Calculated properties

formula; symmetry; theory; result
monoclinic Rb4AmF10; C2/m; r²SCAN; "conduction-band density-of-states effective mass 16 mₑ; N_C (300 K) 1.6e+21 cm^-3; spacing of the two lowest conduction bands in the spin channel of the CBM 0.00 eV; separation between E_c↑ and E_c↓ 0.34 eV; effective hole mass 36 mₑ; density of states effective mass of holes 15 mₑ"
monoclinic C7H11ClN2OS; C2; r²SCAN+rVV10; "conduction-band density-of-states effective mass 14 mₑ; N_C (300 K) 1.3e+21 cm^-3; energy of the next conduction band above the lowest one 0.18 eV; effective hole mass 16 mₑ; density of states effective mass of holes 9.7 mₑ; N_V (300 K) 7.5e+20 cm^-3"
monoclinic Sr3Sn2VO9; C2/m; r²SCAN+U; "conduction-band density-of-states effective mass 6.4 mₑ; N_C (300 K) 4.1e+20 cm^-3; spacing of the two lowest conduction bands in the spin channel of the CBM 0.04 eV; effective hole mass 12 mₑ; density of states effective mass of holes 8.8 mₑ; N_V (300 K) 6.6e+20 cm^-3"
monoclinic C2H8AuBrN4S2; C2/c; r²SCAN+rVV10; "conduction-band density-of-states effective mass 2.9 mₑ; N_C (300 K) 1.3e+20 cm^-3; energy of the next conduction band above the lowest one 0.16 eV; effective hole mass 0.82 mₑ; density of states effective mass of holes 3.1 mₑ; N_V (300 K) 1.4e+20 cm^-3"